Within r²SCAN on HSE06 geometries, B on Si's site in Si2N2O [Cmc21] (charge +1, spin 1, about C1 symmetry, nucleus: N with 1 B at 1.65 Å and 2 Si at 1.80 to 1.82 Å, 2.66 Å from the atom with the most spin) (remark: in a test radical the isotropic part was over 25% off the all-electron value) is found to have an isotropic ¹⁴N hyperfine coupling a of 22.0 MHz and an axial ¹⁴N hyperfine coupling b (A∥ = a + 2b) of 16.5 MHz. Within DFT-HSE06, a V_Al-Hᵢ pair in AlN (charge 0, spin 1, about Cs symmetry, nucleus: N with 3 Al at 1.83 to 1.84 Å, 3.35 Å from the atom with the most spin) is found to have an isotropic ¹⁴N hyperfine coupling a of 9.82 MHz, an axial ¹⁴N hyperfine coupling b (A∥ = a + 2b) of 5.50 MHz, a quadrupole coupling eQVzz/h of ¹⁴N of 1.39 MHz, a field-gradient asymmetry η of 0.00, a net spin on the atom (in its Voronoi cell) of 0.230 electrons and a net s spin on the atom (in its PAW sphere) of 0.010 electrons. Within r²SCAN on HSE06 geometries, the point defect V_Si in β-Si₃N₄ (charge -3, spin 1/2, about Cs symmetry, nucleus: N with 3 Si at 1.72 to 1.78 Å, 2.83 Å from the atom with the most spin) (remark: in a test radical the isotropic part was over 25% off the all-electron value) is found to have an isotropic ¹⁴N hyperfine coupling a of 3.69 MHz and an axial ¹⁴N hyperfine coupling b (A∥ = a + 2b) of 0.87 MHz. Within PBEsol on HSE06 geometries, a Fᵢ-Fᵢ pair in GaN (charge -1, spin 1/2, about Cs symmetry, nucleus: N with 4 Ga at 1.92 to 1.97 Å, 2.76 Å from the atom with the most spin) is found to have an isotropic ¹⁴N hyperfine coupling a of 1.57 MHz, an axial ¹⁴N hyperfine coupling b (A∥ = a + 2b) of 1.24 MHz, a quadrupole coupling eQVzz/h of ¹⁴N of -0.60 MHz and a net spin on the atom (in its Voronoi cell) of 0.019 electrons. A Hᵢ-Hᵢ pair in h-BN [P6₃/mmc, #194] (at the measured lattice, charge +1, spin 1/2, about Cs symmetry, nucleus: N with 3 B at 1.44 to 1.46 Å, 2.16 Å from the atom with the most spin, mean of 2 alike) was studied in PBEsol on HSE06 geometries (remark: this charge is never the stable one), where its isotropic ¹⁴N hyperfine coupling a equals 7.78 MHz, its axial ¹⁴N hyperfine coupling b (A∥ = a + 2b) equals 7.35 MHz, its quadrupole coupling eQVzz/h of ¹⁴N equals 0.84 MHz and its net spin on the atom (in its Voronoi cell) equals 0.138 electrons.